{"compound": "Hg3ZnS2Se2", "space_group": "P3m1", "system": "+1% uniaxial strain along [1-100], other dimensions held", "method": "r2SCAN", "ΔE vs. the undeformed cell [meV/atom]": 0.514, "uniaxial tensile stress (negative in compression) [GPa]": 0.703}
{"compound": "tetragonal ordered Tl2Se2.5Te0.5", "space_group": "I4/m", "method": "SevenNet-l3i5 (machine-learned potential)", "G_Hill [GPa]": 11.99, "VRH Young's modulus [GPa]": 31.36, "second-order elastic constant C11 [GPa]": 48.42, "second-order elastic constant C12 [GPa]": 14.78, "second-order elastic constant C13 [GPa]": 14.36, "second-order elastic constant C33 [GPa]": 62.29}
{"compound": "rhombohedral Cs4RbCuSb2", "space_group": "R-3m", "system": "+2% [1-100] uniaxial strain", "method": "GLLB-SC", "remark": "doubtful", "directional harmonic mean hole mass ⟨1/mh*⟩⁻¹ [m_0]": 1.157}
{"compound": "hexagonal mercury telluride (HgTe)", "space_group": "P6_422", "method": "PBEsol", "ρ_calc [g/cm3]": 8.857, "mean nearest-neighbour distance [angstrom]": 2.849, "lattice parameter a [angstrom]": 4.572, "lattice parameter c [angstrom]": 10.20, "average distance from the Hg site to its 4 nearest neighbors [angstrom]": 2.849, "experimental value": "HgTe (F-43m): density 8.17 g/cm³"}